compound  symmetry  case  functional  remark  activation energy of diffusion with equilibrium vacancies, Ta-rich [eV]  activation energy of diffusion with equilibrium vacancies, N-rich [eV]
TaN  P-6m2  antimony diffusion by exchange with a vacancy, substitutional on the Ta site, paired with a Ta vacancy, chemical potentials limited by the elemental phases or spontaneous vacancy formation, competing compounds neglected  optB86b-vdW on r2SCAN geometries  the same calculation in r2SCAN missed its lab check; diffusion in real samples may be far faster  6.89  4.22